Compound	Symmetry	Functional	Result
Cs3As	P63cm	HSE06	calculated bandgap energy 0.67 eV
Mg4VS5	I4/m	r2SCAN+rVV10	shear modulus μ 60 GPa; elastic modulus 145 GPa